AgMg4Pd2Rh (R-3m, no. 166), neutral silver-on-palladium antisite, calculated in a cell of 32 atoms / r²SCAN / average outward breathing displacement of the defect's nearest neighbours 0.022 Å / maximum host-atom displacement Δr_max 0.064 Å
Au4Cu2Zn3 (C2/m), (010) surface, 5.7 Å film / PET-MAD-S 1.6 (machine-learned potential) / surface energy 1.23 J m⁻²
Ti2Pt2AlSb (I-42d) / HSE06 / strong optical absorption onset E_onset at 10 μm⁻¹ 2.104 eV / R(589 nm) 46.67 % / refractive index at 589 nm 5.269 / 589 nm extinction coefficient 0.467 / refractive index at 193 nm 2.437 / 193 nm extinction coefficient 2.637
Ge3Mg8O16Si (Pm, no. 6) / BLYP+D3(BJ) (remark: doubtful: it includes the strain energy of another functional's geometry) / energy of mixing ΔE_mix (reference states: Mg2SiO4 and Mg2GeO4, both in space group Pnma) 3.362 meV atom⁻¹